DFT results

Experiment gives ZnTe (ZnS type, F-43m) a cohesive energy of 109 kcal/mol (atomization enthalpy at 298 K, thermochemical cycle). Experiment gives ZnTe (sphalerite type, F-43m) a density of 5.641 g/cm³ (298 K, X-ray diffraction). Within r²SCAN+rVV10, ZnTe (R-3) is found to have a density ρ of 4.70 g/cm^3, a decomposition energy (negative if stable) of 284 meV per atom and a crystal binding energy relative to isolated atoms of 2.34 eV per atom.
The (211) surface of inverse spinel TiMg2O4 (Imma) was studied in r²SCAN, where its surface formation energy equals 1.35 J/m^2.
Cu2NiIn (Cmcm) was studied in r²SCAN, where its volume equals 13.3 A^3/atom.
Within r²SCAN, Sn2MgBaSe6 (P-62m) is found to have a volume of 30.5 A^3/atom.
Within r²SCAN, Fe2SBr2 (Fmm2) is found to have a net magnetization of 0.00 Bohr magnetons per atom.
ScAs3S6 (P2_1/m) was studied in r²SCAN+rVV10, where its E_form equals -0.57 eV per atom.
AuPd2Fe (P4/mmm) was studied in r²SCAN, where its density ρ equals 12.85 g/cm^3, its decomposition energy (negative if stable) equals 23 meV per atom, its crystal binding energy relative to isolated atoms equals 4.21 eV per atom and its N(EF) equals 0.32 per eV per atom.
TiInF4 (P2_1/c) was studied in r²SCAN+U, where its density ρ equals 3.91 g/cm^3 and its decomposition energy (negative if stable) equals 62 meV per atom.
Ti3Ga2 (I4/mmm) was studied in r²SCAN, where its maximum local magnetic moment equals 0.70 μ_B, its μ0M equals 0.00 T, its abs((N_↑ − N_↓)/(N_↑ + N_↓)) at EF equals 0.00 % and its min(E_non-FM) − EFM equals -33 meV per magnetic atom.
CrAlCoO4 (Imma) was studied in r²SCAN+U, where its volume equals 9.9 A^3/atom.
Experiment gives Cr2O3 (R-3c) a bulk modulus of 238 GPa (eskolaite, isothermal). Within r²SCAN, Cr2O3 (R-3c) is found to have a bulk modulus K of 234 GPa.
The (251) surface of Cr5La5O14 (C2/c) was studied in r²SCAN+U, where its surface formation energy equals 1.45 J/m^2.